Computed values

GGA-PBEsol gives A15 V3As (Pm-3n) a net magnetic moment μ of 0.0 μ_B/atom.
r2SCAN+rVV10 predicts that cubic cesium hexafluoroaluminate has a net magnetic moment μ of 0.0 μ_B/atom.
r²SCAN gives calcium hydroxide-II a net magnetic moment μ of 0.0 μ_B/atom.
r²SCAN gives InGa32Al15O72 (P3) a net magnetic moment μ of 0.0 μ_B/atom.